Simulation summary

At the r2SCAN+rVV10 level, AuYBaTe2S (space group #63) (remark: has imaginary modes; without LO-TO splitting) shows a highest-frequency Γ mode without LO–TO splitting of 219 cm^-1.
At the r2SCAN level, SiO2 (space group #20) (remark: signs depend on the cell's orientation) shows an electro-optical coefficient r41 of -0.21 pm/V, an electro-optical coefficient r63 of -0.18 pm/V and an electro-optical coefficient r52 of -0.16 pm/V.
According to HSE06 + spin-orbit coupling, free holes in Ta2O5 (space group #55) (remark: The holes are so heavy that they may hop rather than move in bands, which the calculation assumes) has a thermopower at 600 K for a doping level of 1e+18 cm⁻³ of 793 uV/K, a thermopower at 600 K for a doping level of 1e+19 cm⁻³ of 594 uV/K, a thermopower at 600 K for a doping level of 1e+20 cm⁻³ of 396 uV/K and a thermopower at 600 K for a doping level of 1e+21 cm⁻³ of 202 uV/K.
According to r2SCAN, V2O5 (space group #9) (remark: signs depend on the cell's orientation) has an e11 component of the piezoelectric stress tensor of -0.51 C/m2, an e12 component of the piezoelectric stress tensor of -0.07 C/m2, an e13 component of the piezoelectric stress tensor of -0.09 C/m2, an e15 component of the piezoelectric stress tensor of -0.16 C/m2, an e24 component of the piezoelectric stress tensor of -0.01 C/m2 and an e26 component of the piezoelectric stress tensor of -0.22 C/m2.
At the r2SCAN + spin-orbit coupling level, free holes in CsCl-type CsBr shows a peak relaxation-time-normalized power factor at 300 K of 14 ×10¹⁰ W/(m K² s), a peak relaxation-time-normalized power factor at 600 K of 39 ×10¹⁰ W/(m K² s) and a peak relaxation-time-normalized power factor at 900 K of 51 ×10¹⁰ W/(m K² s).
According to r2SCAN+rVV10, In4AsP3 (space group Amm2) (at 600 K) has a phononic part of the thermal conductivity of 13 W/m·K, a κ_L (isotopically pure) of 13 W/m·K, a polycrystalline lattice thermal conductivity (100 nm grain size) of 5.2 W/m·K, a lattice contribution to the thermal diffusivity of 8.6 mm²/s, a C_V of 1.55 MJ/(m³ K) and a heat-capacity-weighted anharmonic phonon linewidth as a percentage of frequency of 1.5.
According to r2SCAN+U, V2OF4 (space group #15) has a vanadium phonon band centre of 304 cm^-1, an oxygen phonon band centre of 390 cm^-1 and a fluorine phonon band centre of 307 cm^-1.
According to r2SCAN, K3B6O10Br (space group #160) has a largest linear electro-optic coefficient of 1.07 pm/V, a maximum n³r of 4.30 pm/V and a maximum n³r/ε with ε along the applied field of 0.84 pm/V.